Simulation summary

tetragonal Zr5Ge2Sb in I4/mcm by r²SCAN -> shear modulus 72.4 GPa, Young's modulus 182 GPa, Poisson ratio 0.26, density 7.28 g/cm³, hydrostatic bulk modulus 124 GPa, universal anisotropy index 0.20
ErSi2 in Cmcm by r²SCAN -> colour CIELAB (L*) 74, colour CIELAB (a*) 3, colour CIELAB (b*) 1, colour CIELAB (C*) 3
tetragonal ordered CuIn0.5Ga0.5Se2 in I-4 by r²SCAN -> field gradient Vzz (In) -1.02 ×10²¹ V/m², field gradient's asymmetry (In) 0.00, quadrupole coupling size (In) 19.0 MHz, highest NQR line (In) 3.17 MHz, field gradient Vzz (Ga) 0.37 ×10²¹ V/m², field gradient's asymmetry (Ga) 0.00
orthorhombic Cu2SiS3 in Fdd2 by r²SCAN -> distance to the next valence band 0.14 eV
CdBiSb in P-1 by r²SCAN+rVV10 -> states at the Fermi level per eV per atom of its element (Cd 4d) 0.006, states at the Fermi level per eV per atom of its element (Bi 6s) 0.034, states at the Fermi level per eV per atom of its element (Bi 6p) 0.24, states at the Fermi level per eV per atom of its element (Sb 5s) 0.024, states at the Fermi level per eV per atom of its element (Sb 5p) 0.43
Ba4PbS5 in I4 by r²SCAN+rVV10 -> mean Bader charge (Ba) 1.46 e, mean Bader charge (Pb) 1.00 e, mean Bader charge (S) -1.37 e
Co2S3 in P21/m by r²SCAN -> formation energy -0.46 eV/atom; vs observed: Co2S3 (phase not stated): formation enthalpy -51 kcal/mol (298 K)
trigonal U2BiCs3Se9 in P-3m1 by r²SCAN+rVV10 -> formation energy -1.15 eV/atom
orthorhombic In4Ni2YSr in Amm2 by r²SCAN -> colour CIELAB (L*) 77, colour CIELAB (a*) 1, colour CIELAB (b*) 1, colour CIELAB (C*) 2
Sr2PtCu2 in Immm by r²SCAN -> colour CIELAB (L*) 72, colour CIELAB (a*) 3, colour CIELAB (b*) 0.00, colour CIELAB (C*) 3
triclinic C18H17FO4 in P-1 by r²SCAN+rVV10 -> mean Bader basin volume (C) 9.4 Å³, mean Bader basin volume (H) 6.0 Å³, mean Bader basin volume (O) 14.6 Å³, mean Bader basin volume (F) 16.9 Å³
monoclinic AlRh2Sr2 in C2/c by r²SCAN -> electrons per atom (filled shells, Rh 4d) 8.8, band centre from the Fermi level (filled shells, Rh 4d) -1.90 eV, electrons per atom (filled shells, Al 3p) 2.1, band centre from the Fermi level (filled shells, Al 3p) -2.61 eV
ZnCr(BO3)2 in R-3 by r²SCAN+U -> quadrupole coupling size (Cr) 29.6 MHz, highest NQR line (Cr) 14.8 MHz, field gradient Vzz (B) 2.82 ×10²¹ V/m², field gradient's asymmetry (B) 0.00, quadrupole coupling size (B) 2.77 MHz, highest NQR line (B) 1.39 MHz
tetragonal ReRb2OCl5 in I4mm by r²SCAN+rVV10 -> formation energy -1.69 eV/atom
Cs3Mn2SnBr9 in P-3m1 by r²SCAN+U+rVV10 -> energy above hull 20 meV/atom, density 4.47 g/cm³, formation energy with spin-orbit coupling -1.522 eV/atom
YZr5Si5O20(PO4) in C222 by r²SCAN -> volume 11.1 Å³/atom
tetragonal ZnNi2Ti5Zr2 in P4/mbm by r²SCAN -> resistivity times mean free path along worst axis 43.4 ×10⁻¹⁶ Ω m²
hexagonal CeLaH2I4 in P-6m2 by r²SCAN+rVV10 -> volume 29.5 Å³/atom
BaSrPtAu in P3m1 by r²SCAN -> formation energy -0.81 eV/atom
triclinic FeYbLiF6 in P-1 by r²SCAN+U -> mean Bader charge (Li) 0.92 e, mean Bader charge (Yb) 2.22 e, mean Bader charge (Fe) 1.75 e, mean Bader charge (F) -0.82 e
monoclinic ordered Ta0.3Nb0.7 in C2/m by r²SCAN -> formation energy 0.00 eV/atom
monoclinic C10H17IO5 in P2_1 by r²SCAN+rVV10 -> electrons per atom (filled shells, C 2p) 2.7, band centre from the valence band top (filled shells, C 2p) -4.96 eV, electrons per atom (filled shells, H 1s) 0.7, band centre from the valence band top (filled shells, H 1s) -4.89 eV, electrons per atom (filled shells, O 2p) 4.5, band centre from the valence band top (filled shells, O 2p) -3.57 eV
hexagonal PdSr in P6_3/mmc by r²SCAN -> mean interband ε2 from 800 to 2500 nm 17
Ag2NiSnF8 in P2/m by r²SCAN+U -> mean Bader basin volume (Ag) 19.6 Å³, mean Bader basin volume (Ni) 9.6 Å³, mean Bader basin volume (Sn) 9.5 Å³, mean Bader basin volume (F) 15.1 Å³